We ran r2SCAN+U shifted to the HSE06 gap on RbZrVF7 (space group Cmcm) and found that its index of refraction for a-polarized light (589 nm) is 1.56, its n_b(589 nm) is 1.54 and its refractive index n in the crystallographic c direction at λ = 589 nm is 1.59.
We ran r2SCAN+U on Sr₄Fe₆O₁₃ (strontium iron oxide) (space group Iba2) and found that its elastic tensor component C44 is 63.8 GPa, its elastic tensor component C55 is 52.2 GPa and its elastic tensor component C66 is 72.4 GPa.
We ran DFT-r2SCAN on the Hf-Ag-Zn compound HfAgZn (space group P4/nmm) and found that its imaginary part of the dielectric constant due to interband transitions at 0.5 eV is 29, its imaginary part of the dielectric constant due to interband transitions at 0.75 eV is 31, its imaginary part of the dielectric constant due to interband transitions at 1 eV is 39, its imaginary part of the dielectric constant due to interband transitions at 1.25 eV is 39, its imaginary part of the dielectric constant due to interband transitions at 1.5 eV is 30 and its imaginary part of the dielectric constant due to interband transitions at 2 eV is 22.
When CuCd₂GaS₄ (copper cadmium gallium sulfide) (space group Cm) is calculated with r2SCAN shifted to the HSE06 gap, the refractive index n (λ → ∞) is 2.51, the high-frequency dielectric constant ε_∞ is 6.28, the RI at 589 nm is 2.54, the long-wavelength birefringence is 0.045, the optical birefringence at 589 nm is 0.280 and the energy at which direct absorption first reaches 1 per micrometre is 1.17 eV.
When C₁₄H₁₂Br₂CdN₄S₂ (space group P1̄) is calculated with r2SCAN+rVV10, the average Bader charge of Cd is 1.10 e, the average Bader charge of C is 0.22 e, the average Bader charge of N is -1.39 e, the average Bader charge of H is 0.19 e, the average Bader charge of S is 0.15 e and the average Bader charge of Br is -0.62 e.
We ran r2SCAN+U+rVV10 on Mg₃CoBr₈ (magnesium cobalt bromide) (space group R3̄m) and found that its EFG V_zz (Mg) is 0.143 ×10²¹ V/m², its asymmetry parameter of the electric field gradient at Mg is 0.37, its magnitude of e²qQ/h at the Mg site is 0.689 MHz, its maximum magnesium nuclear quadrupole resonance (NQR) frequency is 0.201 MHz, its EFG V_zz (Co) is 8.11 ×10²¹ V/m² and its asymmetry parameter of the electric field gradient at Co is 0.00.
We ran DFT-r2SCAN on PrCoSb₂ (praseodymium cobalt antimonide) (space group P4/nmm) and found that its g(E_F) is 0.39 per eV per atom.
When the Au-Al-Sn compound Au₆Al₂Sn (space group C2/m) is calculated with DFT-r2SCAN, the R at λ = 450 nm is 67 %, the R at λ = 550 nm is 70 %, the R at λ = 633 nm is 76 % and the R at λ = 650 nm is 76 %.
When CdPdPt₂O₆ (cadmium palladium platinum oxide) (space group Cmmm) is calculated with DFT-r2SCAN, the B/G ratio is 2.93, the longitudinal sound velocity v_L is 5.57 km s⁻¹, the v_t is 2.70 km s⁻¹, the Debye-averaged speed of sound is 3.03 km s⁻¹, the Θ_D is 398 K and the κ_ph,min is 1.2 W m⁻¹ K⁻¹.
We ran DFT-r2SCAN on the Hf-Cu-Ag-Zn compound HfCuAgZn (space group F4̄3m) and found that its average Bader volume of Hf is 14.0 Å^3, its average Bader volume of Cu is 15.9 Å^3, its average Bader volume of Ag is 19.2 Å^3 and its average Bader volume of Zn is 14.3 Å^3.
When Sn₆SbAs₂Te₃ (space group C2/m) is calculated with r2SCAN+rVV10, the orbital-resolved DOS at E_F for Te 5s (eV⁻¹ per Te atom) is 0.019 and the orbital-resolved DOS at E_F for Te 5p (eV⁻¹ per Te atom) is 0.55.
When Ta₄GeSiC₂ (space group P6̄m2) is calculated with DFT-r2SCAN, the volume per atom is 13.9 Å^3/atom.
When the Ca-Pd-Al compound Ca₃Pd₇Al₂ (space group R3̄m) is calculated with DFT-r2SCAN, the real permittivity ε′ at 633 nm is -8.2 and the imaginary permittivity ε″ at 633 nm is 15.
We ran DFT-r2SCAN on Sr2Ag4In3Al (space group P-4m2) and found that its average Bader charge of Sr is 1.40 e, its average Bader charge of Ag is -0.81 e, its average Bader charge of In is -0.06 e and its average Bader charge of Al is 0.61 e.
When C₈H₈Ag₂N₄O₅S (space group P1̄) is calculated with r2SCAN+rVV10, the distance between the nearest oxygen and hydrogen atoms is 0.98 angstrom, the distance between the nearest carbon and hydrogen atoms is 1.08 angstrom, the distance between the nearest carbon and nitrogen atoms is 1.33 angstrom, the smallest carbon–carbon separation d_min is 1.38 angstrom, the distance between the nearest oxygen and sulfur atoms is 1.47 angstrom and the distance between the nearest silver and nitrogen atoms is 2.16 angstrom.
We ran r2SCAN+rVV10 on C12H8CdN10S2 (space group Aea2) and found that its hydrostatic pressure coefficient of the energy gap is -180 meV/GPa, its computed volumetric deformation potential of the energy gap is 2.50 eV, its computed volume deformation potential of the minimum direct band gap is 2.08 eV and its modulus of hydrostatic compression is 13.9 GPa.